DFT results

When a freestanding sheet of GeSiCS is calculated with rev-vdW-DF2 (remark: doubtful), the ionization potential is 4.25 eV.

We ran r2SCAN meta-GGA on a freestanding sheet of ordered Ge₀.₅Sn₀.₅Se₂ and found that its ionization potential is 6.13 eV.

When a freestanding sheet of molybdenum sulfide MoS₂ (uniaxial ε = +1% along the shortest lattice translation) is calculated with HSE06 hybrid DFT, the ionization potential is 6.36 eV.

We ran DFT (PBEsol) on a freestanding sheet of ordered Mg₀.₅Cd₀.₅Cl₂ and found that its ionization potential is 7.92 eV.